Simulation summary

r2SCAN run on Ag2MgSr2 (space group C2/c) finished: cell volume per atom = 29 Å3/atom
r2SCAN run on SnZn5Ti6 (space group Cmmm) finished: cell volume per atom = 16 Å3/atom
r2SCAN+rVV10 run on Os2La10I15 (space group P-1) finished: cell volume per atom = 40 Å3/atom
r2SCAN+rVV10 run on Ba3Te2Se (space group Immm) finished: cell volume per atom = 41 Å3/atom